Computed values

Formula, Space group, System, Theory, Result, lab value
hexagonal ZnTe, "P6422, no. 181", biaxially strained by +1.5% in the (0001) plane, DFT-PBEsol, lowest Γ-point phonon frequency excluding acoustic modes (imaginary reported as negative) 52.05 1/cm, -
rhombohedral Cd2GeSiO6, "R3, no. 146", +0.8% strain applied along the [0001] axis, DFT-PBEsol, "lowest Γ-point phonon frequency excluding acoustic modes (imaginary reported as negative) 110.2 1/cm; relative permittivity εr (electronic contribution, averaged over directions) 4.471; direction-averaged n(0) 2.115; ne − no 0.068", -
orthorhombic RuCo, "Cmme, no. 67", -, PET-OMat-S (machine-learned potential), lowest Γ-point phonon frequency excluding acoustic modes (imaginary reported as negative) -183.7 1/cm, -
rock-salt NaF, Fm-3m, +2% uniaxial strain along [110], DFT-PBE, lowest Γ-point phonon frequency excluding acoustic modes (imaginary reported as negative) 210.2 1/cm, -
ZnWO4, P2/c, -0.75% uniaxial strain along [100], DFT-PBEsol, "lowest Γ-point phonon frequency excluding acoustic modes (imaginary reported as negative) 91.47 1/cm; relative permittivity εr (electronic contribution, averaged over directions) 5.475; direction-averaged n(0) 2.340", unstrained ZnWO4 (P2/c): refractive index 2.2
rhombohedral Ca2NCl, "R-3m, no. 166", -3% strain applied along the [0001] axis, DFT-PBEsol, "lowest Γ-point phonon frequency excluding acoustic modes (imaginary reported as negative) 146.3 1/cm; relative permittivity εr (electronic contribution, averaged over directions) 4.820", -
epsilon-FeSi, P213, -, PET-OMat-S (machine-learned potential), lowest Γ-point phonon frequency excluding acoustic modes (imaginary reported as negative) 207.8 1/cm, -
tetragonal Ti2PbBaO6, "P4/mmm, no. 123", P = 15 GPa, PET-OMAD-S (machine-learned potential), lowest Γ-point phonon frequency excluding acoustic modes (imaginary reported as negative) 33.14 1/cm, -